DFT results

- H-Ge(110) surface with each top Ge atom singly terminated, etch step (*Ge)(*GeH)Ge(OH)2 + H2O(g) → (*GeH)Ge(OH)3 + *GeH (H2O breaking the Ge-Ge back bond; once the site has reacted with 1 H2O), A_cell = 1.36 nm²: r2SCAN+rVV10 length of the new Ge-O bond in the product 1.79 Å, length of the new Ge-H bond in the product 1.53 Å